Computed values

| crystal | symmetry | functional | result |
|---|---|---|---|
| K2Ga2S2TeSe | Pm | DFT (PBEsol) | volume per atom 31.3 Å³/atom |
| HfIrCuAl | F-43m | HISS | bulk elastic modulus 190 GPa |